Crystal & Symmetry & Case & Functional & Remark & Surface energy [J/m²] \\
\hline
Cu$_7$V$_6$O$_{19}$ & P$\bar{1}$, no. 2 & (001) surface plane & r2SCAN+U+rVV10 & - & 0.77 \\
Rb$_2$KGdI$_6$ & C2, no. 5 & (001) surface plane & r2SCAN+rVV10 & perhaps lowered by a distortion & 0.22 \\
CuIn3P2Te2 & P-4m2 & (001) surface & r2SCAN+rVV10 & may be polar & 1.03 \\
Sc2Ir5ZnB2 & P4/mbm & (311) surface & r²SCAN & - & 2.36 \\
YGe$_2$ & Cmmm, no. 65 & (010) surface plane & r²SCAN & - & 0.58 \\
LaVO4 & P21/c & (110) surface & r²SCAN & - & 0.53 \\
Ti2Ga2Al & P4/m & (310) surface & r²SCAN & - & 1.68 \\
LuAuGe & P63mc & (20-23) surface & r²SCAN & - & 1.33 \\
Mg$_6$Al$_7$ & R$\bar{3}$m, no. 166 & (10$\bar{1}$7) surface plane & r²SCAN & - & 0.82 \\
Cu$_2$InBS$_4$ & I$\bar{4}$, no. 82 & (102) surface plane & r²SCAN & - & 0.48 \\
Bi$_3$OSe$_3$ & P6$_3$/m, no. 176 & (0001) surface plane & r2SCAN+rVV10 & - & 0.33 \\
AuAl$_{31}$Bi$_{16}$Sb$_{16}$ & C2, no. 5 & (101) surface plane & r2SCAN+rVV10 & - & 0.65 \\